First-principles data

PBEsol run on Y2PdZnO6 [R-3] finished: E_form = -2.22 eV per atom
r2SCAN+rVV10 run on WPtS2Se2 [C2/m] finished: E_form = -0.34 eV per atom
PBEsol+D3(BJ) run on InGaSSe [Pm] (remark: doubtful: it includes the strain energy of another functional's geometry) finished: E_form = -0.54 eV per atom
SevenNet-l3i5 (machine-learned potential) run on Tl2FBr [R-3m] finished: E_form = -1.31 eV per atom
HSE06 run on Cu2HgSnSe2Te2 [Fmm2] finished: E_form = -0.32 eV per atom
OFR2 run on Y2Rh3Si [R-3m] finished: E_form = -0.95 eV per atom
PET-MAD-S 1.6 (machine-learned potential) run on ordered BaSe0.25Te0.75 [Pmmm] finished: E_form = -2.22 eV per atom
MACE-MPA-0 (machine-learned potential) run on CaRu2O6 [P-31m] finished: E_form = -1.57 eV per atom
PBEsol run on Zn2Sn2As3Sb [C2] finished: E_form = -0.11 eV per atom
WC run on Ti2Mo2N3 [C2/m] (remark: doubtful: it includes the strain energy of another functional's geometry) finished: E_form = -1.17 eV per atom
PBEsol run on CdHg2S2Se [Cmc21] finished: E_form = -0.33 eV per atom
HSE06 run on Zn2LaCu [F-43m] (remark: doubtful: it includes the strain energy of another functional's geometry) finished: E_form = -0.23 eV per atom
BEEF-vdW run on MoZnAl2 [I4/mmm] finished: E_form = -0.26 eV per atom
r2SCAN run on Cd2Zn4TeSSe4 [P1] finished: E_form = -0.77 eV per atom
HSE06 run on AgCu2InS4 [I-42m] (remark: doubtful: it includes the strain energy of another functional's geometry) finished: E_form = -0.27 eV per atom
HSE06 run on VPd [Pmma] (remark: doubtful: it includes the strain energy of another functional's geometry) finished: E_form = -0.17 eV per atom
SevenNet-0 (machine-learned potential) run on HfTi2CuAu2Al3 [Amm2] finished: E_form = -0.51 eV per atom
r2SCAN+D3(BJ)-ATM run on LiBO2 [I-42d] finished: E_form = -2.60 eV per atom [expt.: LiBO2 (P21/c): formation enthalpy = -2.6745 eV/atom (298.15 K)]
PET-OMat-S (machine-learned potential) run on Ta5Mo [Cmmm] finished: E_form = -0.05 eV per atom
SCAN run on Cs2NaTaSe4 [I-42m] finished: E_form = -1.26 eV per atom
WC run on CaTiO3 [R3c] (remark: doubtful: it includes the strain energy of another functional's geometry) finished: E_form = -3.39 eV per atom [expt.: CaTiO3 (Pnma): formation enthalpy = -1660.6 kJ/mol, or -3.4422 eV/atom (298 K)]
PET-MAD-S 1.6 (machine-learned potential) run on Sc2SSe2 [C2/m] finished: E_form = -2.06 eV per atom
PBEsol run on pyrochlore Y2Hf2O7 [Fd-3m] finished: E_form = -3.59 eV per atom
PBEsol run on KGaS2 [C2/c] finished: E_form = -1.03 eV per atom